Simulation summary

rhombohedral KIrSe₂ [R3̄m, #166], (112̄0)-oriented surface, d_slab = 7.7 Å by r2SCAN+SOC -> calculated electronic band gap 0.58 eV
KCuO2, (100) film, about 9 Å thick, with Rb for the outermost K by HSE06 -> calculated electronic band gap 2.55 eV
Rb2KP [Cmcm] by HSE06 -> calculated electronic band gap 0.61 eV
monoclinic RhAsP [P2₁/c, #14], (001)-oriented surface, d_slab = 8.2 Å by r2SCAN -> calculated electronic band gap 0.00 eV
In4Te3S [Fmm2] by r2SCAN-L -> calculated electronic band gap 0.25 eV
monoclinic SrMn₂F₆ [C2/m, #12], (010)-oriented surface, d_slab = 8.1 Å by HSEsol (remark: not the ground state) -> calculated electronic band gap 4.45 eV
NiVO4 [C2/m], (110) surface, 10.5 Å film by PBEsol+DMFT -> calculated electronic band gap 0.29 eV
cubic TiNb [Pm3̄m, #221], (110)-oriented surface, d_slab = 9.1 Å by HSE06 -> calculated electronic band gap 0.00 eV
InAl3As2Sb2 [R3m], (11-20) surface, 10.6 Å film by r2SCAN+D3(BJ)-ATM -> calculated electronic band gap 0.94 eV
rhombohedral HfSHBr [R3m, #160] by r2SCAN+rVV10 -> calculated electronic band gap 2.59 eV
monoclinic CrPtNi₃ [C2/m, #12], (010)-oriented surface, d_slab = 3.6 Å by HSE06 -> calculated electronic band gap 0.00 eV
monoclinic MgC₂ [C2/m, #12] by LDA -> calculated electronic band gap 2.31 eV
AgCu9 [P4/m], (101) surface, 12.2 Å film by PBEsol+D3 -> calculated electronic band gap 0.00 eV
rhombohedral Y₄RuIr₂ [R3̄m, #166] by r2SCAN+D3(BJ) -> calculated electronic band gap 0.00 eV
orthorhombic V₂Cr₂GaSe₈ [Imm2, #44], (110)-oriented surface, d_slab = 10.1 Å by HSE06 -> calculated electronic band gap 1.30 eV
trigonal Al₆As₅N [P31m, #157] by PBE0 -> calculated electronic band gap 2.21 eV